bare TiN(100), surface Ti atom (bonded to H and 5 N; 0.1 Å below the adsorbate-free surface's top heavy atom; one of 3 alike) beside the adsorbed product of the step SiH3* → SiH2* + H* (earlier: SiH3(NiPr2) dissociates at its bond to NiPr2), coverage 0.86 per nm² by r2SCAN+rVV10 (remark: the product may have lower forms) => titanium–hydrogen bond length 2.03 Å, shortest Ti–N bond length 2.04 Å, longest Ti–N bond length 2.19 Å